Simulation summary

compound & system & theory & quadrupole coupling eQVzz/h of ⁶⁹Ga [MHz] & field-gradient asymmetry η & net spin on the atom (in its Voronoi cell) [electrons] & net s spin on the atom (in its PAW sphere) [electrons] & net p spin on the atom (in its PAW sphere) [electrons] & net d spin on the atom (in its PAW sphere) [electrons] \\
\hline
hexagonal gallium nitride & Ca–Mn defect pair (Ca_Ga–Mn_Ga), charge -1, spin 2, about Cs symmetry, nucleus: Ga with 4 N at 1.90 to 1.96 Å, 3.29 Å from the atom with the most spin, mean of 2 alike & HSE06 & -11.1 & 0.29 & 0.007 & 0.002 & 0.003 & 0.002 \\